Simulation summary

## HfRu4Zn2Ge (P4/mmm)
PBEsol+SOC results
calculated E_gap: 0.00 eV

## VRuNi2 (P4/mmm)
DFT (r2SCAN) results
average volume per atom: 11.7 Å³ per atom

## ordered Ga1.5Al0.5P0.5As0.5Bi (Pmm2, No. 25)
DFT (r2SCAN) results
mixing energy relative to Ga3AlPAs3 and Ga3AlPBi3 in the Pmm2 structure: 58.16 meV per atom

## BFCl2 (Cmcm, No. 63), 1.5 GPa
rVV10 results
remark: without LO-TO splitting
maximum zone-center phonon frequency (no LO-TO splitting): 1205 cm⁻¹

## Ti3Pt (Pm-3n, No. 223), +1% (111) biaxial strain
MS2 results
mean density of states in a window of roughly ±0.2 eV centred on EF: 1.217 states/eV per atom

## ordered TiNiGe0.5Si0.5 (P4mm, No. 99)
MACE-MPA-0 (machine-learned potential) results
shear modulus (VRH average): 66.00 GPa
VRH Young's modulus: 173.6 GPa
elastic modulus C11: 206.5 GPa
elastic modulus C12: 123.7 GPa
elastic modulus C13: 133.3 GPa
elastic modulus C33: 213.7 GPa

## GaAl2N3 (I-4m2)
DFT (r2SCAN) results
lattice parameter along the a axis: 3.124 Å
c-axis lattice parameter: 13.21 Å
density ρ: 4.269 g cm⁻³
mean nearest-neighbour (NN) spacing: 1.900 Å
smallest first-neighbour distance of aluminum: 1.889 Å
longest Al–neighbour distance in the first coordination sphere: 1.897 Å

## SnSi4Ge2C (Cm, No. 8)
PET-OMat-S (machine-learned potential) results
lowest q = 0 optical phonon frequency ν_opt (minus sign if imaginary): 59.55 cm⁻¹